{"formula": "Sn3Pb3Ge6Si8", "sg": "No. 6", "xc": "HSE", "remark": "doubtful: it includes the strain energy of another functional's geometry", "Sn3Ge3Si4–Pb3Ge3Si4 mixing energy (Cm endmembers as reference) [meV per atom]": 4.521}
{"formula": "Sn2PbGe3Si4", "sg": "No. 6", "xc": "GGA-PBEsol", "remark": "doubtful: it includes the strain energy of another functional's geometry", "Sn3Ge3Si4–Pb3Ge3Si4 mixing energy (Cm endmembers as reference) [meV per atom]": 0.093}